| crystal | space group | method | remark | energy of formation [eV/atom] |
|---|---|---|---|---|
| Ba2Sr2AsSbCl2 | P2/m, #10 | r2SCAN meta-GGA | - | -1.90 |
| Rh2CdIn | P4/mmm, #123 | HSE06 hybrid DFT | - | -0.50 |
| SrTaN2 | R-3m | PET-OMat-S (machine-learned potential) | - | -1.09 |
| MgPt2Si | I4/mmm | PET-OMat-S (machine-learned potential) | - | -0.61 |
| Sc2HfN | Immm | DFT (PBEsol) | - | -0.99 |
| ScInZr2B4 | Cmmm, #65 | r2SCAN meta-GGA | - | 0.10 |
| ScTaN2O | Pmc21, #26 | MS-B86bl | doubtful: it includes the strain energy of another functional's geometry | -1.67 |
| TiAgAl | P63/mmc, #194 | vdW-DF3-opt1 | - | -0.19 |
| Ba4MgSe5 | R-3m, #166 | r²SCAN+D3(BJ) | doubtful: it includes the strain energy of another functional's geometry | -2.15 |
| Hf2V2C3 | I4/mmm | AM05 | doubtful: it includes the strain energy of another functional's geometry | -0.53 |
| TaNbN2 | P-6, #174 | PET-OMat-S (machine-learned potential) | - | -1.14 |
| BaFeSO | P21/m, #11 | r²SCAN+rVV10 | doubtful: it includes the strain energy of another functional's geometry | -1.95 |
| Ru3HgSiGe | I4/mmm | BEEF-vdW | - | -0.09 |
| NbAu | Cmme | mBEEF | - | -0.19 |
| CdZnAl4O8 | R3m, #160 | HSE06 hybrid DFT | - | -2.53 |
| MnCu2SnTe3Se | Cm, #8 | DFT (PBEsol) | - | -0.10 |
| TaMo5Ir2 | P-4m2, #115 | HSE06 hybrid DFT | doubtful: it includes the strain energy of another functional's geometry | -0.17 |
| Al4SeS3Cl4 | P1, #1 | vdW-DF-cx | doubtful: it includes the strain energy of another functional's geometry | -1.35 |
| Ta10PdPt | C2/m, #12 | r2SCAN meta-GGA | - | -0.16 |
| Ti2Ru5Ir | Amm2 | r2SCAN meta-GGA | - | -0.32 |
| Pt2InSn | P4/mmm | DFT-LDA | - | -0.33 |
| SrPtCuZn | R3m, #160 | PET-OMAD-S (machine-learned potential) | - | -0.46 |
| LuYRu2Si2 | P4mm | HSE06 hybrid DFT | - | -0.98 |
| SrPd2GeP | I4mm, #107 | HSE06 hybrid DFT | doubtful: it includes the strain energy of another functional's geometry | -0.88 |